Computed values

Within ωB97M-V/SMD//B3LYP-D4, the Si-N cleavage reaction in the SiN_x wet etch by aqueous HF (model cluster SiF3-NHSiH3) (associative alternative to the lowest reaction path identified, at 1 M etchant with 4 more explicit waters) (remark: this method missed its lab check; ωB97M-V's Si-N barriers are far below those from measured etch rates) is found to have an effective activation Gibbs energy at 25 °C (maximum rise above the lowest preceding minimum, reactants included) of 46.4 kJ/mol.
the aqueous cleavage of the Ga-O bond of Ga(OH)2(H2O)-OIn(OH)2(H2O) (a cluster model of an oxide of In, Ga, Zn or Sn, such as IGZO or ITO) by HF with H3O⁺ (microsolvated by 3 additional H2O, c(preassociated etchant) = 1 mol/L, entering ligand first adds to the metal center) was studied in ωB97M-V/C-PCM//B3LYP-D4 (remark: this method missed its lab check; the metal has fewer neighbors than in many solids, so may react far more easily than its film; the metal may hold too few waters; ωB97M-V's barriers on metals are below measured ones; forms with a further bridge, which can be much lower, were left out), where its effective activation Gibbs energy at 25 °C (maximum rise above the lowest preceding minimum, reactants included) equals 37.5 kJ/mol and its common logarithm of the transition-state theory (TST) rate per bond per second with 1 molar pre-associated etchant at 25 °C equals 6.2.